* reaction O2* → 2 O* on Ru(10-15) precovered with 2.2 tmm per nm², 1.35 nm² cell, tmm: trimethylenemethane: harmonic transition-state theory on RPBE//rev-vdW-DF2 (remark: counts from the reactant's rearranged layer; the search may have missed a lower arrangement of the layer; any barrier to entering the layer is left out; no saddle was found on the path) decadic logarithm of the reactive sticking coefficient at 300 °C in the absence of blocking by the layer 0.0
* reaction Rh(acac)(cod)* → Rh(cyclo[CCH2CH2CHCHCH2CH2CH])(acac)* + H* on Rh(211) precovered with 7.9 NH per nm², 1.78 nm² cell, acac: acetylacetonate, cod: 1,5-cyclooctadiene: harmonic transition-state theory on r2SCAN+rVV10//rev-vdW-DF2 (remark: the same calculation in rev-vdW-DF2 missed its lab check on clean surfaces' barriers; the surface itself rearranges; the layer rearranges into a higher form than its reference, and a lower one may exist; any barrier to entering the layer is left out; the slab's lower magnetic state isn't used; may be too fast, as any rise to the separated fragments isn't counted) decadic logarithm of the reactive sticking coefficient at 300 °C in the absence of blocking by the layer -0.3
* the reaction MoO2(acac)2* → MoO2(acac)* + acac* on Mo(110) precovered with 9.1 CO per nm², 1.75 nm² cell, acac: acetylacetonate: harmonic transition-state theory on RPBE//rev-vdW-DF2 (remark: DFT didn't follow the whole path; may be too fast, as any rise to the separated fragments isn't counted) decadic logarithm of the reactive sticking coefficient at 300 °C in the absence of blocking by the layer -27.5
* the reaction MoO2Cl2* → MoO2Cl* + Cl* on Si-terminated Mo3Si(110) precovered with 7.4 CH3 per nm², 1.35 nm² cell: harmonic transition-state theory on rev-vdW-DF2 (remark: this method missed its lab check on clean surfaces' barriers; the layer has a lower arrangement that the search missed; the saddle has no imaginary mode on a rigid slab; the surface itself rearranges; the layer rearranges into a higher form than its reference, and a lower one may exist; may be too fast, as any rise to the separated fragments isn't counted) decadic logarithm of the reactive sticking coefficient at 300 °C in the absence of blocking by the layer -2.1
* reaction SiH(CH3)3* → SiH(CH3)2* + CH3* on Ir(111) precovered with 3.1 acac per nm², 1.61 nm² cell, acac: acetylacetonate: harmonic transition-state theory on RPBE//rev-vdW-DF2 (remark: the layer has a lower arrangement that the search missed; the layer rearranges into a lower form than its reference; the search may have missed a lower arrangement of the layer; the barrier may be too low, as DFT didn't follow the whole path; may be too fast, as any rise to the separated fragments isn't counted) decadic logarithm of the reactive sticking coefficient at 300 °C in the absence of blocking by the layer -38.0
* reaction CuCl* → Cu* + Cl* on Al-terminated θ-CuAl2(001) precovered with 5.5 Cu per nm², lateral cell area: 1.46 nm²: harmonic transition-state theory on rev-vdW-DF2 (remark: this method missed its lab check on clean surfaces' barriers; the layer has a lower arrangement that the search missed; the surface itself rearranges; the layer rearranges into a lower form than its reference; a lower path, on which other bonds change too, may exist) log10 of the reaction probability per gas-surface collision at 300 °C 0.0
* the reaction Si3H8* → SiH3SiHSiH3* + H* on Si-terminated TaSi2(10-12) precovered with 7.9 Br per nm², 1.53 nm² cell: harmonic transition-state theory on optB88-vdW//rev-vdW-DF2 (remark: the same calculation in rev-vdW-DF2 missed its lab check on clean surfaces' barriers; the layer has a lower arrangement that the search missed; the surface itself rearranges; the layer rearranges into a higher form than its reference, and a lower one may exist; may include a further rebuilding of the surface; only an estimate, as no saddle converged) decadic logarithm of the reactive sticking coefficient at 300 °C in the absence of blocking by the layer -17.0
* the reaction CoCp(CO)2* → CoCp(CO)* + CO* on Si-terminated CoSi2(111) precovered with 8.1 H per nm², 1.49 nm² cell: harmonic transition-state theory on RPBE//rev-vdW-DF2 (remark: the layer has a lower arrangement that the search missed; may be too fast, as any rise to the separated fragments isn't counted) decadic logarithm of the reactive sticking coefficient at 300 °C in the absence of blocking by the layer -14.6
* Si3H8* splitting into SiH3SiH2* and SiH3* on the (112) facet of tetragonal WSi2, Si-terminated, with 6.4 Br per nm² preadsorbed, lateral cell area: 1.24 nm²: harmonic transition-state theory on rev-vdW-DF2 (remark: this method missed its lab check on clean surfaces' barriers; the layer has a lower arrangement that the search missed; the surface itself rearranges; the layer rearranges into a higher form than its reference, and a lower one may exist; DFT didn't follow the whole path) decadic logarithm of the reactive sticking coefficient at 300 °C in the absence of blocking by the layer -17.1
* the reaction AlH3(N(CH3)3)* → AlH3* + N(CH3)3* on Al-terminated RuAl(100) precovered with 13.0 F per nm², 1.07 nm² cell: harmonic transition-state theory on r2SCAN+rVV10//rev-vdW-DF2 (remark: the same calculation in rev-vdW-DF2 missed its lab check on clean surfaces' barriers; the surface itself rearranges; the layer rearranges into a higher form than its reference, and a lower one may exist; only an estimate, as no saddle converged; may be too fast, as any rise to the separated fragments isn't counted) decadic logarithm of the reactive sticking coefficient at 300 °C in the absence of blocking by the layer 0.0